{"formula": "bare Mo(110)", "case": "reaction MoCl5 → MoCl4* + Cl* at a full inhibitor layer of butyl(dimethylamino)dimethylsilane (bound by SiMe2(nBu)(NMe2) → SiC8H20N* + ½ H2; 2.0 per nm²), less one molecule per cell,, 1.54 nm² cell", "xc": "r2SCAN+rVV10", "remark": "not checked against measurements; from a constrained structure, not a true saddle", "transition-state energy (relative to the separated reactants) [eV]": -6.63, "activation barrier (from the adsorbed state) [eV]": 0.14}
{"formula": "intermediate complex in the ligand exchange MoO2Cl2 + AlH3 → MoH(O)2Cl + AlH2Cl in the gas phase", "case": "spin singlet, original and newly formed bonds coexisting", "xc": "ωB97X-D3(BJ)", "entropy at 298 K and 1 bar relative to the separated reactants [J/(mol K)]": -144.8, "Mo-Al distance (additional bond between the two reactants) [Å]": 3.07, "Mo-Al Mayer bond order (additional bond between the two reactants)": 0.22, "total Hirshfeld charge on the first reactant's atoms [e]": 0.00}
{"formula": "amorphous In-Ga-Zn oxide (In:Ga:Zn = 1:1:2)", "case": "O atom (bonded to 2 In, 1 Ga and 1 Zn; 3.99 Å from the defect) at interstitial H (charge +1; as a hydroxyl; nearest metals Zn at 2.5 Å, Zn at 2.6 Å, Zn at 2.6 Å, Zn at 2.9 Å and Zn at 3.0 Å)", "xc": "r²SCAN", "remark": "not checked against measurements; a learned potential made the glass; includes a lasting rearrangement of the glass; without the cell's charged background, about 0.2 eV higher per unit of positive charge; with the core hole its sign may differ", "initial-state O 1s binding-energy shift (relative to its element's mean in the defect-free film) [eV]": -0.03, "initial-state O 1s binding-energy shift (relative to the same atom without the defect) [eV]": 0.09}
{"formula": "Al(111) bearing 3.6 terrace Br per nm²", "case": "etch step *AlBr + *Br → AlBr2(g) (the Al is an adatom, and takes Br from the terrace), lateral cell area of 1.10 nm²", "xc": "rev-vdW-DF2//r2SCAN+rVV10", "remark": "not checked against measurements; another form of the site takes a further ligand with no barrier; the open-shell product is less sure", "reaction energy (to the separated products) [eV]": 1.88}
{"formula": "α-cristobalite SiO2(101) slab with single (Q3) silanols at a coverage of 4.9 nm⁻²", "case": "O atom (in a molecule with no bond to the surface; bonded to C; accepting 2 H bonds from O) of intact adsorbed MeCHO, θ = 0.61 nm⁻²", "xc": "HSE06 ΔSCF on r2SCAN+rVV10 geometries", "remark": "not checked against measurements; at best metastable, as a reacted form is lower; less sure, as electrons probably drifted into a level that the hole pulls down", "core-level O 1s binding-energy shift (relative to O bonded to C in gaseous MeCHO) [eV]": 0.46}
{"formula": "gas-phase dissociative ionization e⁻ + GeMe(OH) → Ge(OH) + CH3⁺ + 2 e⁻", "xc": "r2SCAN-D4//ωB97X-D3(BJ)", "remark": "not checked against measurements", "thermochemical threshold energy at 0 K [eV]": 12.75}
{"formula": "gas-phase reaction Si(CH3)3(OH) → Si(CH2)(CH3)2 + H2O", "xc": "RPBE//PBE0-D3(BJ)", "remark": "not checked against measurements", "reaction enthalpy at 298 K [kJ/mol]": 272.0}
{"formula": "amorphous Ga2O3", "case": "H atom (of a hydroxyl; nearest O at 0.981 and 1.85 Å; its O has Ga at 1.92 Å (which has 4 O), Ga at 2.06 Å (5 O)) at interstitial H (charge -1; as a hydroxyl; nearest metals Ga at 2.4 Å, Ga at 2.5 Å, Ga at 2.5 Å, Ga at 2.6 Å and Ga at 2.9 Å)", "xc": "r²SCAN", "remark": "such values missed their lab check, which had only other elements; a learned potential made the glass; metals trap two of the electrons, and in HSE06 such forms are almost never as stable as charge +1", "quadrupole coupling C_Q of ²H [MHz]": 0.240, "field-gradient asymmetry η": 0.05}
{"formula": "the reaction IrCl(CO)3* + B* → Ir(CO)3* + BCl* on Ir(111)", "xc": "rev-vdW-DF2", "remark": "this method puts whole depositions too far uphill", "reaction energy (each species adsorbed separately) [eV]": -0.80}
{"formula": "the aqueous cleavage of the In-N bond of [In(OH)3-NH2]⁻ (a cluster model of InN in an alkali) by H3PO4", "case": "3 further explicit waters, etchant at 1 mol/L, a path on which the metal first binds the new group", "xc": "B3LYP-D4/C-PCM", "remark": "this method missed its lab check; the metal has fewer neighbors than in many solids, so may react far more easily than its film; the metal may hold too few waters; ωB97M-V's barriers on metals are below measured ones", "Gibbs energy rise at 25 °C (between the two points that set ωB97M-V's barrier) [kJ/mol]": 53.0}
{"formula": "bare amorphous InGaZnO4 substrate", "case": "surface Zn atom (bonded to 3 O, and to N of the adsorbate; 1.5 Å below the adsorbate-free surface's top heavy atom) beside intact adsorbed ZrCp(NMe2)3, θ = 0.86 nm⁻²", "xc": "r2SCAN ΔSCF on r2SCAN+rVV10 geometries", "remark": "its lab check passed, but had no case like this; one small patch, and a learned potential made the glass; its calibration, in a metal, may not carry over; at best metastable, as a reacted form is lower", "core-level Zn 2p3/2 binding energy (from the vacuum level of the adsorbate-free surface, calibrated to one measured line) [eV]": 1027.14}
{"formula": "polar orthorhombic (Pca21) ZrO2 with Y on 6.25% of the cation sites and Ta on 6.25% of the cation sites", "case": "clamped to the polar phase's (001) plane at -2% biaxial strain, in its own lowest orientation, one quasi-random Zr28Y2Ta2O64 cell", "xc": "HSE06 on r2SCAN+rVV10 geometries", "remark": "not checked against measurements", "energy relative to the polar Pca21 film [meV per formula unit]": -20.5}
{"formula": "Ru(CH3C(CH)CHC(CH2)CH3)(ads) on Ru(10-15)", "xc": "r2SCAN+rVV10//rev-vdW-DF2", "remark": "the same calculation in rev-vdW-DF2 missed its lab check", "formation energy (against Ru(s), CH4(g) and H2(g)) [eV]": 4.40}
{"formula": "a-HfO2 with an OH site density of 6.7 sites/nm²", "case": "inhibitor layer of pyrrole (bound by pyrrole + OH* → C4H4N* + H2O), grafting density 0.8 molecules/nm², 1.19 nm² simulation cell", "xc": "r2SCAN+rVV10", "remark": "one patch of a glass that a learned potential made", "highest occupied level of the slab (relative to vacuum) [eV]": -5.34, "lowest unoccupied level of the slab (relative to vacuum) [eV]": -1.65}
{"formula": "nitrided 4H-SiC(11-20)/SiO2 stack", "case": "O atom (bonded to 2 Si at 1.61 to 1.63 Å with an angle of 156°; 5.4 Å into the amorphous SiO2 from the interface) in a stack", "xc": "HSE", "remark": "one small model of the interface", "intrinsic-atomic-orbital (IAO) charge of O (ground state) [e]": -0.92}
{"formula": "3C-SiC (F-43m) with Bi on 1.56% of the Si sites (7.6×10²⁰ cm⁻³)", "case": "periodic array of neutral dopants, at the undoped r2SCAN lattice, no spin-orbit coupling", "xc": "r²SCAN", "remark": "the same calculation in HSE06 missed its lab check", "calculated change in the band gap on doping (between the host-like band edges) [eV]": 0.010}
{"formula": "Ag", "sg": "Fm-3m, No. 225", "case": "O trapped at a vacancy", "xc": "r2SCAN+rVV10 on rescaled r2SCAN geometries", "remark": "not checked against measurements", "log10 of the vacancies per host atom needed to trap half of the O (100 °C)": -8.4, "log10 of the vacancies per host atom needed to trap half of the O (400 °C)": -5.2, "log10 of the vacancies per host atom needed to trap half of the O (800 °C)": -3.8}
{"formula": "oxidative addition Ru(C6H6)(g) + NH3(g) → RuH(C6H6)(NH2)(g)", "xc": "r2SCAN-D4//ωB97X-D3(BJ) (ωB97X-V for some structures)", "remark": "the same calculation in ωB97M-V missed its lab check on activation energies", "activation enthalpy at 298 K (from separated reactants, singlet path) [kJ/mol]": -9.4}
{"formula": "reaction SiCH3* → CH3* + Si* on Si-terminated IrSi(011) (axes b < a < c)", "xc": "rev-vdW-DF2", "remark": "this method missed its lab check", "activation barrier from the adsorbed reactant [eV]": 1.19}
{"formula": "aqueous VO(OH)2-OVO(OH)2 + HF + H3O⁺ reaction (V–O cleavage, V2O5 cluster model)", "case": "3 additional explicit water molecules, 1 M preassociated etchant, incoming ligand binds to the metal first", "xc": "PBE0-D3(BJ)/SMD//B3LYP-D4", "remark": "this method missed its lab check; the metal has fewer neighbors than in many solids, so may react far more easily than its film; the metal may hold too few waters; ωB97M-V's barriers on metals are below measured ones; forms with a further bridge, which can be much lower, were left out", "Gibbs energy barrier at 25 °C (largest rise from the reactants or any minimum reached first) [kJ/mol]": 49.8, "log10 of the Eyring rate per bond in s⁻¹ (25 °C, 1 mol/L of preassociated etchant)": 4.1}
{"formula": "[Al(HO2)2(H2O)4]⁺(aq)", "case": "octahedral, singlet, ligand bound by 2 O, protonated at O ×2; ligand, in any protonation state: peroxide", "xc": "ωB97M-V/SMD//B3LYP-D4 with no outer waters", "Wiberg bond order from Al to the ligand's O": 0.50, "Wiberg bond order from Al to water": 0.34}
{"formula": "hydroxylated α-Al2O3(0001), with 15.3 bridging OH per nm²", "case": "O atom (in a molecule with no bond to the surface; bonded to C; accepting 3 H bonds from O) of intact adsorbed hexafluoroacetylacetone (enol), coverage 0.73 per nm²", "xc": "r2SCAN on r2SCAN+rVV10 geometries", "remark": "at best metastable, as a reacted form is lower; less sure, as electrons probably drifted into a level that the hole pulls down; a charge-transfer final state, so the main line may lie higher", "Bader charge of O (with the core hole, counting its charge) [e]": -0.71, "adsorbate's gain of Bader electrons with the core hole (which overstates the charge transfer)": 0.41}
{"formula": "gaseous BF2(NH3)", "case": "name: amminedifluoroboron", "xc": "CCSD(T)//ωB97X-D3(BJ)", "remark": "not checked against measurements", "vertical ionization energy [eV]": 7.06, "adiabatic electron affinity (the anion is in loosely held pieces) [eV]": 0.71, "anion vertical detachment energy (the anion is in loosely held pieces) [eV]": 1.96}
{"formula": "amorphous oxide of In and Zn in the atomic ratio 1:1", "case": "Zn atom (bonded to 4 O; 3.79 Å from the defect) at an O vacancy holding two H (charge 0; as two H on metals; the missing O was bonded to 4 In; nearest metals In at 2.1 Å, In at 2.2 Å, In at 2.2 Å, In at 2.3 Å and Zn at 3.5 Å)", "xc": "r²SCAN", "remark": "not checked against measurements; a learned potential made the glass; with the core hole its sign may differ", "initial-state Zn 1s binding-energy shift (relative to its element's mean in the defect-free film) [eV]": -0.10, "initial-state Zn 1s binding-energy shift (relative to the same atom without the defect) [eV]": -0.32}